First-principles data

* bare Ru(0001) surface, reaction [C6H4N3]H* + Hf(NMe2)4 → [C6H4N3]Hf(NMe2)3* + HNMe2 (Hf(NMe2)4 = tetrakis(dimethylamido)hafnium) at a full inhibitor layer of benzotriazole (bound by benzotriazole → C6H5N3*; 1.9 per nm²), surface cell area 1.57 nm²: r²SCAN+rVV10 (remark: not checked against measurements) reaction energy (from the separated reactants to the adsorbed products) -1.60 eV, reaction energy (from the separated reactants to the separated products) -1.30 eV
* Mo–acac bond cleavage in Mo(acac)2 adsorbed on Mo(110) yielding surface-bound Mo(acac) and acac fragments, acac: acetylacetonate: rev-vdW-DF2 (remark: this method puts whole depositions too far uphill) reaction energy (each species adsorbed separately) 0.31 eV